{"formula": "Pt4GeSi3", "sg": "Pm", "case": "Ag substituting for Pt (site 3 of 4), 1 in 16", "xc": "rev-vdW-DF2", "remark": "doubtful: it includes the strain energy of another functional's geometry", "substitution energy [eV]": 1.84}
{"formula": "AlGa3N2As2", "sg": "P3m1", "case": "magnesium substitutional on aluminum (MgAl), 1/4 substitution", "xc": "PET-OMat-S (machine-learned potential)", "substitution energy [eV]": 0.76}
{"formula": "In2Ga2AlSb5", "sg": "C2", "case": "Si substituting for Ga (site 2 of 2), 1 in 6", "xc": "PET-OMat-S (machine-learned potential)", "substitution energy [eV]": 1.04}
{"formula": "TiSiC2", "sg": "Cm", "case": "arsenic substitutional on carbon (AsC) (site 3 of 10), 1/20 substitution", "xc": "PBE", "substitution energy [eV]": 2.30}
{"formula": "Al3PAs2", "sg": "Imm2", "case": "Cd substituting for Al (next to 2 As and 2 P), 1 in 15", "xc": "r2SCAN", "substitution energy [eV]": 1.87}
{"formula": "AgPAsI", "sg": "Pmm2", "case": "S substituting for As, 1 in 8", "xc": "PET-OMAD-S (machine-learned potential)", "substitution energy [eV]": -0.59}
{"formula": "Bi3Sb3Se4Te5", "sg": "P1", "case": "phosphorus substitutional on selenium (PSe) (next to 3 Bi), 1/8 substitution", "xc": "SevenNet-0+D3(BJ) (machine-learned potential)", "substitution energy [eV]": 1.31}
{"formula": "AlGa4Sb5", "sg": "Cm", "case": "silicon substitutional on antimony (SiSb) (site 1 of 5), 1/15 substitution", "xc": "r2SCAN", "remark": "doubtful", "substitution energy [eV]": 0.84}
{"formula": "In2SrAs2", "sg": "P63/mmc", "case": "silicon substitutional on arsenic (SiAs), 1/12 substitution", "xc": "MACE-MPA-0 (machine-learned potential)", "substitution energy [eV]": 1.40}
{"formula": "GaBP2", "sg": "P3m1", "case": "Ge substituting for Ga, 1 in 9", "xc": "PET-OMat-S (machine-learned potential)", "substitution energy [eV]": 0.60}
{"formula": "Ge3Si4", "sg": "Imm2", "case": "arsenic substitutional on silicon (AsSi) (site 6 of 8), 1/16 substitution", "xc": "PBEsol", "substitution energy [eV]": 0.46}
{"formula": "In4AlP3Sb2", "sg": "Cm", "case": "Sn substituting for Sb (next to 3 Al and 1 In), 1 in 6", "xc": "PET-OMAD-S (machine-learned potential)", "substitution energy [eV]": 1.08}
{"formula": "Mg3Ca", "sg": "Fm-3m", "case": "zinc substitutional on magnesium (ZnMg) (next to 8 Mg), 1/24 substitution", "xc": "PET-OMAD-S (machine-learned potential)", "substitution energy [eV]": 0.25}
{"formula": "titanium nitride", "case": "phosphorus substitutional on nitrogen (PN), 1/16 substitution", "xc": "optB88-vdW", "remark": "doubtful: it includes the strain energy of another functional's geometry", "substitution energy [eV]": 4.32}
{"formula": "MoWTa2N4", "sg": "P-6m2", "case": "niobium substitutional on tungsten (NbW), 1/4 substitution", "xc": "r2SCAN", "remark": "doubtful: it includes the strain energy of another functional's geometry", "substitution energy [eV]": -1.85}
{"formula": "InAlPAs", "sg": "Pm", "case": "Ge substituting for As (site 2 of 3), 1 in 6", "xc": "LDA", "remark": "doubtful: it includes the strain energy of another functional's geometry", "substitution energy [eV]": 1.59}
{"formula": "Ge2Si", "sg": "P3m1", "case": "antimony substitutional on silicon (SbSi) (site 3 of 4), 1/12 substitution", "xc": "r2SCAN", "remark": "doubtful: it includes the strain energy of another functional's geometry", "substitution energy [eV]": 1.07}
{"formula": "SnGe3", "sg": "P3m1", "case": "gallium substitutional on germanium (GaGe) (site 3 of 9), 1/27 substitution", "xc": "PBE", "remark": "doubtful: it includes the strain energy of another functional's geometry", "substitution energy [eV]": -0.11}
{"formula": "Ga3InTe4", "sg": "P3m1", "case": "tin substitutional on indium (SnIn), 1/4 substitution", "xc": "PBE+D3(BJ)", "substitution energy [eV]": 0.70}
{"formula": "TiVSi2", "sg": "Cmmm", "case": "hafnium substitutional on vanadium (Hf(V)), 1/8 substitution", "xc": "PBEsol", "substitution energy [eV]": -0.01}
{"formula": "Zn3Cd3S5Te", "sg": "P3m1", "case": "copper substitutional on zinc (CuZn) (site 1 of 3), 1/9 substitution", "xc": "optB86b-vdW", "remark": "doubtful: it includes the strain energy of another functional's geometry", "substitution energy [eV]": 1.52}
{"formula": "Ni2YSi2", "sg": "I4/mmm", "case": "aluminum substitutional on nickel (AlNi), 1/10 substitution", "xc": "AM05", "remark": "doubtful: it includes the strain energy of another functional's geometry", "substitution energy [eV]": 0.67}
{"formula": "Ge3C", "sg": "P3m1", "case": "bismuth substitutional on germanium (BiGe) (site 6 of 6), 1/24 substitution", "xc": "LDA", "remark": "doubtful: it includes the strain energy of another functional's geometry", "substitution energy [eV]": 1.70}
{"formula": "HgCd2STe2", "sg": "P3m1", "case": "bismuth substitutional on tellurium (BiTe) (next to 1 Cd and 3 Hg), 1/8 substitution", "xc": "PBEsol", "substitution energy [eV]": 1.10}
{"formula": "Cd5S3SeTe", "sg": "R3m", "case": "iodine substitutional on tellurium (ITe), 1/4 substitution", "xc": "r2SCAN", "remark": "doubtful: it includes the strain energy of another functional's geometry", "substitution energy [eV]": 0.52}
{"formula": "A15 GaMo3", "case": "germanium substitutional on gallium (GeGa), 1/8 substitution", "xc": "PBE", "remark": "doubtful: it includes the strain energy of another functional's geometry", "substitution energy [eV]": -0.02}
{"formula": "VScBr6", "sg": "P-31m", "case": "magnesium substitutional on scandium (Mg(Sc)), 1/6 substitution", "xc": "r2SCAN", "remark": "doubtful: it includes the strain energy of another functional's geometry", "substitution energy [eV]": 2.59}
{"formula": "AlB2-type manganese diboride", "sg": "P6/mmm", "case": "carbon substitutional on boron (CB), 1/16 substitution", "xc": "PBE", "substitution energy [eV]": 1.85}
{"formula": "Ti3CN2", "sg": "P-3m1", "case": "tin substitutional on titanium (SnTi) (next to 3 C and 3 N), 1/12 substitution", "xc": "PBE", "remark": "doubtful: it includes the strain energy of another functional's geometry", "substitution energy [eV]": 6.87}
{"formula": "sulfur", "sg": "P3121", "case": "substitutional antimony atom (SbS), 1/27 substitution", "xc": "r2SCAN", "remark": "doubtful: it includes the strain energy of another functional's geometry", "substitution energy [eV]": 0.37}
{"formula": "low-pressure magnesium boron nitride", "case": "substitutional Zn on the B site, on 1 of 8 sublattice sites", "xc": "LDA", "remark": "doubtful: it includes the strain energy of another functional's geometry", "substitution energy [eV]": 3.50}
{"formula": "Rh2MgO4", "sg": "I41/amd", "case": "ruthenium substitutional on rhodium (RuRh), 1/8 substitution", "xc": "r2SCAN", "substitution energy [eV]": 0.29}